First-principles data

[DFT (PBEsol)] NpPd₂Si₂ in I4/mmm, under biaxial strain of +2.4% in the (110) plane (remark: not the ground state): total magnetic moment per atom = 0.76 μB per atom
[PET-OMAD-S (machine-learned potential)] NbPd₂Al in P6₃/mmc: incompressibility = 174 GPa
[DFT (PBEsol)] SrV₃O₈ in P2₁/m: total magnetic moment per atom = 0.08 μB per atom
[r2SCAN+rVV10] PdGeS₂Se in C2/m, under biaxial strain of +1.5% in the (010) plane: electron effective mass = 0.43 m₀